Simulation summary

Compound, Symmetry, Functional, Total magnetic moment per atom [Bohr magnetons per atom]
rhombohedral N₆W₂Zr₃, R-3m, r2SCAN, 0.00
triclinic Se₁₆Ti₂V₉, P-1, PBEsol, 0.00
ScBO, P-3m1, r2SCAN, 0.00
hexagonal Al₂BaIr₂O₇, P6₃/m, HSE06, 0.00
cubic Ni₁₆Si₇V₆, Fm-3m, r2SCAN, 0.12
Cs2MgBeAs2, Ibam, r²SCAN+rVV10, 0.00
CuAu-ordered GaSb₀.₅As₀.₅, P-4m2, r²SCAN+rVV10, 0.00
tetragonal Ga₃Ru₄Ti, I4/mmm, r2SCAN, 0.00
rhombohedral O₆ScTaYb₂, R3, r2SCAN, 0.00
tetragonal BaF₃LuO₂S₄Si₂Sr, P-4m2, r2SCAN, 0.00
monoclinic CuO₄Tc, C2/m, r2SCAN, 0.00
orthorhombic BaLaO₃OsScSi, Pbcm, r2SCAN, 0.00